Computed values

With r2SCAN+rVV10, we obtain for the band of the Si-O stretch of O bonded to Hf and Si (mixed with the Hf-O stretch of O bonded to Hf and Si; one mode per cell) at the reacting site before the step O-HfCl3* + H2O2 → O-HfCl2(OOH)* + HCl (earlier: HfCl4 binds at O-H and loses Cl as HCl) on α-cristobalite SiO2(101) surface with 4.9 single silanol groups per nm² (simulation cell of 1.6 nm²) (remark: such values missed their lab check in r2SCAN+rVV10) a harmonic wavenumber of 1029 cm⁻¹ and a harmonic frequency of the deuterated isotopologue (D replacing H) of 1032 cm⁻¹.